First-principles data

compound; space group; case; theory; result; expt.
BiSbCr₂O₆; No. 146; -; rVV10+U; highest spin magnetic moment among all atomic sites 3.006 Bohr magnetons; -
RuSr₂GeO₆; No. 87; with the lattice vectors of Sr₂RuSnO₆; r2SCAN meta-GGA; highest spin magnetic moment among all atomic sites 1.146 Bohr magnetons; -
CoSbO₃; No. 99; -0.8% (001) biaxial strain; rev-vdW-DF2; "highest spin magnetic moment among all atomic sites 2.518 Bohr magnetons; elastic strain energy 1.276 meV per atom; average in-plane stress (tensile positive) -1.850 GPa"; -
V₂YF₁₁; No. 140; -; PBE+U; highest spin magnetic moment among all atomic sites 0.990 Bohr magnetons; -
SnEu₂Na₄P₄; No. 9; -; PBE+U; highest spin magnetic moment among all atomic sites 6.740 Bohr magnetons; -
CrLiS₂; No. 12; +1.6% biaxial strain in (001), no Poisson relaxation; r2SCAN meta-GGA; highest spin magnetic moment among all atomic sites 2.896 Bohr magnetons; unstrained CrLiS2 (P-3m1): ordered moment = 2.26 μB (for Cr, powder neutron diffraction)
MoNi₆Sr₄O₁₆; No. 42; -; r2SCAN meta-GGA; highest spin magnetic moment among all atomic sites 1.810 Bohr magnetons; -
Cr₂CuAgO₄; No. 12; -; PBE+rVV10L+U; highest spin magnetic moment among all atomic sites 2.918 Bohr magnetons; -